{"compound": "orthorhombic CdGeK2", "space_group": "#63", "method": "PBEsol", "remark": "without LO-TO splitting", "highest optical phonon frequency at Γ [cm-1]": 221}